M-phase (P21/c) Hf$_{0.5}$Zr$_{0.5}$O$_2$ (001) film with 6 layers of metal ions and vacuum on both sides, Hf/Zr planar ordering, 2×1 surface supercell, bare, 2 Ga_Hf and 1 V_O per 53 Å² cell, dopants in the outermost cation layer at the face that was at the lower vacuum level before doping by r²SCAN+rVV10 (remark: not checked against measurements; the k-mesh can miss a band edge) => surface ionization energy, face with the higher undoped-film vacuum level 7.87 eV, ionisation energy at the face with the lower vacuum level before doping 7.88 eV, electron affinity at the face with the higher pre-doping vacuum level 3.72 eV, EA of the face with the lower vacuum level before doping 3.73 eV, calculated bandgap (counting any surface states) 4.15 eV